α-quartz SiO2 (space group P3221), interstitial F next to interstitial H, charge +1, spin 1/2, about C1 symmetry, nucleus: O with 2 Si at 1.62 Å, 2.86 Å from the atom with the most spin | DFT-HSE06 (remark: HSE06, which gave the structure, may spread the hole too far) | p-orbital spin population in the atom's PAW sphere 0.012 electrons